DFT results

Formula	Case	Functional	Remark	Energy of the transition state relative to the neutral site alone and HCl in the gas [eV]
an O vacancy near the interface of HfO2/SiO2 on Si0.75Ge0.25(001) strained to Si	0.3 Å into the Si0.75Ge0.25 from interface 1, the upper (001) face of Si0.75Ge0.25 against SiO2, total charge 0, reaction: among the atoms of Si-Si + HCl, a step that breaks Si-Si and O-H and forms Si-H and Si-H	RPBE	one path at one site in one model; a more direct path may be much lower; not checked against measurements	1.49